First-principles data

r²SCAN+rVV10 predicts that a single Ru adatom on Cu(110) under 3% of biaxial compression (remark: the adatom is metastable, as it's lower once it enters or rearranges the surface) has a distance to the closest Cu atom at the energetically most favorable site of 2.48 Å, an adatom z coordinate at its ground-state site, with the clean surface's topmost atom at z = 0 of 1.23 Å, a net atomic charge from Bader analysis at the most stable site of -0.04 e and a magnitude of the Hirshfeld atomic spin population N↑ − N↓ of the adatom at the minimum-energy site of 2.20 μ_B.
r²SCAN+rVV10 predicts that a single Cu adatom on a pseudomorphic Cu monolayer on Ru(0001) (remark: the added element's arrangement is assumed) has a nearest Cu neighbor distance in the transition-state geometry of the most favorable hop of 2.29 Å, a height above the topmost atom of the clean surface at the saddle point of the lowest-barrier hop of 1.69 Å, an atoms-in-molecules (AIM) charge at the saddle point of the minimum-barrier hop of -0.03 e and an unsigned Hirshfeld spin moment of the adatom in the transition state for the easiest hop of 0.00 μ_B.